DFT results

Calculations on HfNbPtS6 in P3m1 with r²SCAN+D3(BJ) yield a cell length a of 3.513 Å, a lattice parameter c of 16.96 Å, a ρ_calc of 6.034 g cm⁻³, an average nearest-neighbour interatomic distance of 2.464 Å, a shortest center-to-vertex distance in the Nb coordination polyhedron of 2.501 Å and a d_max from Nb to its first coordination shell of 2.501 Å. Calculations on La6InSe8 in Fm-3m with PBEsol yield a ΔHf of -1.78 eV/atom. With LDA, we obtain for Sb2NaTe4 in P3m1 a ΔHf of -0.10 eV/atom. With PBEsol, we obtain for Na2MnSiSe4 in P-4 a ΔHf of -0.67 eV/atom. With r²SCAN, we obtain for YScGe2O7 in C2 a compression modulus of 136 GPa. Calculations on Ti6NiAl in Pm-3 (+1% biaxial strain in the (001) plane) with MEAM (force field) yield an energy relative to the unstrained structure of 2.911 meV per atom and an average in-plane stress (σxx + σyy)/2 (tensile > 0) of 2.820 GPa. With r²SCAN, we obtain for Mn2Pd4InPb in R-3m a volume of 16.7 A^3/atom. Calculations on Co4PtNi in P-6m2 with r²SCAN+rVV10 yield a magnetic moment of 1.40 μB/atom. Calculations on Pb2MgSnTe4 in R3m with HSE06 yield a theoretical E_gap of 0.62 eV. Calculations on Ir4Co5Ni in P-6m2 with PBEsol yield a ΔHf of 0.09 eV/atom. With PBEsol, we obtain for Li4NCl in R-3m a volume of 12.3 A^3/atom. With WC, we obtain for TiCoRhSi in Cmmm a theoretical E_gap of 0.00 eV.